Computed values

Q: What does r2SCAN give for H_i in a-Sn-Zn-O (Sn:Zn = 2:1) (charge -1, with H bonded to Sn at 1.69 Å, and 2.19 Å from the nearest O) (remark: a learned potential made the glass; this method's wavenumbers just missed their lab check)?
A: The ω$_{max}$ of H (harmonic) is 2019 cm^-1 and the Bader atomic charge of H is -0.29 e.

Q: What does r2SCAN give for H_i in a-In-Sn-O (In:Sn = 1:1) (charge -1, with H bonded to Sn at 1.92 Å, In at 1.98 Å, and 2.45 Å from the nearest O) (remark: a learned potential made the glass; this method's wavenumbers just missed their lab check)?
A: The ω$_{max}$ of H (harmonic) is 1379 cm^-1 and the Bader atomic charge of H is -0.47 e.

Q: What does r2SCAN give for interstitial H in amorphous In-Si oxide (In:Si = 14:1) (charge -1, with H bonded to In at 1.78 Å, In at 2.27 Å, and 2.45 Å from the nearest O) (remark: a learned potential made the glass; this method's wavenumbers just missed their lab check)?
A: The ω$_{max}$ of H (harmonic) is 1605 cm^-1 and the Bader atomic charge of H is -0.41 e.

Task: estimate the r2SCAN result for the V_O+H complex in a-InHfO with In:Hf = 5:1 (charge -1, with H bonded to In at 1.82 Å, In at 2.20 Å, and 2.75 Å from the nearest O) (remark: a learned potential made the glass; this method's wavenumbers just missed their lab check).
Answer: ω$_{max}$ of H (harmonic) 1397 cm^-1 and Bader atomic charge of H -0.46 e

Q: What does r2SCAN give for H interstitial in amorphous In-Hf-Zn-O (In:Hf:Zn = 3:1:2) (charge -1, with H bonded to In at 1.79 Å, In at 1.90 Å, and 2.51 Å from the nearest O) (remark: a learned potential made the glass; this method's wavenumbers just missed their lab check)?
A: The ω$_{max}$ of H (harmonic) is 1714 cm^-1 and the Bader atomic charge of H is -0.42 e.

Task: estimate the r2SCAN result for H interstitial in amorphous In-Si-Zn-O (In:Si:Zn = 3:1:2) (charge -1, with H bonded to Zn at 1.66 Å, In at 1.85 Å, and 2.38 Å from the nearest O) (remark: a learned potential made the glass; this method's wavenumbers just missed their lab check).
Answer: ω$_{max}$ of H (harmonic) 1841 cm^-1 and Bader atomic charge of H -0.45 e

Task: estimate the r2SCAN result for hydrogen-occupied oxygen vacancy (one H) in a-In-Ga-Zn-O, metal atomic ratio In:Ga:Zn = 1:2:1 (charge -1, with H bonded to Zn at 1.64 Å, In at 2.00 Å, and 2.63 Å from the nearest O) (remark: a learned potential made the glass; this method's wavenumbers just missed their lab check).
Answer: ω$_{max}$ of H (harmonic) 1432 cm^-1 and Bader atomic charge of H -0.43 e

Q: What does r2SCAN give for H_i in a-In-Zn-O (In:Zn = 2:1) (charge -1, with H bonded to Zn at 1.67 Å, In at 2.07 Å, and 2.67 Å from the nearest O) (remark: a learned potential made the glass; this method's wavenumbers just missed their lab check)?
A: The ω$_{max}$ of H (harmonic) is 1369 cm^-1 and the Bader atomic charge of H is -0.43 e.

Q: What does r2SCAN give for hydrogen-occupied oxygen vacancy (one H) in a-In-Sn-Zn-O, metal atomic ratio In:Sn:Zn = 1:1:1 (charge -1, with H bonded to Sn at 1.80 Å, and 2.38 Å from the nearest O) (remark: a learned potential made the glass; this method's wavenumbers just missed their lab check)?
A: The ω$_{max}$ of H (harmonic) is 1530 cm^-1 and the Bader atomic charge of H is -0.45 e.